DFT results

When antifluorite Rb2O is calculated with r2SCAN, the minimum optical phonon frequency ω_min at the Γ point (imaginary modes negative) is 108.0 cm⁻¹, the isotropic average of the lattice thermal conductivity tensor at room temperature is 2.778 W m-1 K-1 and the average lattice thermal conductivity of the isotopically pure crystal at room temperature is 2.784 W m-1 K-1.
When Ti4Ag (space group I4/mmm) is calculated with r2SCAN, the electronic density of states near the Fermi level (within about 0.2 eV) is 1.216 states/eV per atom, the free-carrier plasma energy averaged over all directions is 3.143 eV, the ab-plane unscreened plasma frequency is 3.074 eV, the unscreened plasma frequency along c is 3.275 eV, the ρ × λ (directional average) is 11.95 10⁻¹⁶ Ω m² and the in-plane ρ0 × λ (⊥ c) is 12.91 10⁻¹⁶ Ω m².
We ran LDA on Ti2Co (space group I4/mcm) (on the lattice of Zr2Co) and found that its electronic density of states near the Fermi level (within about 0.2 eV) is 1.437 states/eV per atom.
We ran MS1 on LaLi3Sb2 (space group P-3m1, no. 164) and found that its volume per atom is 22.8 Å^3/atom.
We ran r2SCAN+rVV10 on HfWSe4 (space group C2/m) and found that its E_form is -0.85 eV/atom.
When MoSiSb (space group P4/nmm, no. 129) is calculated with mBEEF, the electronic density of states near the Fermi level (within about 0.2 eV) is 0.598 states/eV per atom.
We ran r2SCAN on Ni2CuAl3 (space group Cmmm) (at 5 GPa) and found that its minimum optical phonon frequency ω_min at the Γ point (imaginary modes negative) is 92.29 cm⁻¹.
When CdGe2O5 (space group C2/c, no. 15) is calculated with PBEsol (remark: doubtful), the directionally averaged hole effective mass (harmonic mean) is 3.181 m₀.
We ran WC on LiYAuGa (space group F-43m) (remark: doubtful) and found that its average Fermi velocity is 6.337 10⁵ m/s.
When Ba2ZnSbO6 (space group Fm-3m) is calculated with r2SCAN, the electronic density of states near the Fermi level (within about 0.2 eV) is 0.970 states/eV per atom.
We ran SevenNet-0 (machine-learned potential) on Nb2SrBa3O9 (space group P-3m1, no. 164) (biaxial ε∥ = -3%, (10-10) plane) (remark: without LO-TO splitting) and found that its highest phonon wavenumber at q = 0 (without LO–TO splitting) is 810 cm⁻¹.
We ran r2SCAN on ZnAgCu2 (space group Pm, no. 6) and found that its minimum optical phonon frequency ω_min at the Γ point (imaginary modes negative) is 91.90 cm⁻¹.